Calculated properties

- vacancy-ordered double perovskite Cs2TiBr6: DFT-PBEsol lowest zone-center optical phonon frequency (negative if imaginary) 37.02 cm^-1, average high-frequency dielectric constant 4.111, direction-averaged n(0) 2.027, extraordinary minus ordinary refractive index 0.000
- ordered Mg0.5Zn0.5S (space group Pna21), +1% (001) biaxial strain: DFT-PBEsol lowest zone-center optical phonon frequency (negative if imaginary) 71.70 cm^-1, average high-frequency dielectric constant 4.984, direction-averaged n(0) 2.232
- Na2GeTeO6 (space group R-3), in the Na2TiTeO6 lattice: DFT-r2SCAN lowest zone-center optical phonon frequency (negative if imaginary) 85.69 cm^-1
- K3TaSeTe3 (space group R3m): DFT-PBEsol lowest zone-center optical phonon frequency (negative if imaginary) 46.00 cm^-1
- Ga2Al4N3As3 (space group Pmm2): DFT-HSE06 lowest zone-center optical phonon frequency (negative if imaginary) 62.61 cm^-1
- FeSi-type RuSi (space group P213), -1% (111) biaxial strain: DFT-PBEsol lowest zone-center optical phonon frequency (negative if imaginary) 164.9 cm^-1
- B5N3Sb2 (space group Imm2): PET-OMAD-S (machine-learned potential) lowest zone-center optical phonon frequency (negative if imaginary) 59.37 cm^-1
- Tl3SbS3 (space group Cm): DFT-PBEsol lowest zone-center optical phonon frequency (negative if imaginary) -30.04 cm^-1
- Ca2SbI (space group R-3m): DFT (LDA) lowest zone-center optical phonon frequency (negative if imaginary) 57.40 cm^-1
- In4BSb5 (space group Imm2): PET-OMAD-S (machine-learned potential) lowest zone-center optical phonon frequency (negative if imaginary) 30.94 cm^-1
- Au2Ag2Al (space group I4/mmm): DFT-PBEsol lowest zone-center optical phonon frequency (negative if imaginary) 58.01 cm^-1, ρph(300 K) in the ab plane 5.737 μΩ cm, ρc (phonon-limited, 300 K) 6.909 μΩ cm, e-ph coupling constant 0.309, electron mean free path λ (300 K) 17.50 nm
- NaGaAs (space group C2/m), strained +3.38% in shear between [001] and [010]: PET-MAD-S 1.6 (machine-learned potential) lowest zone-center optical phonon frequency (negative if imaginary) 84.05 cm^-1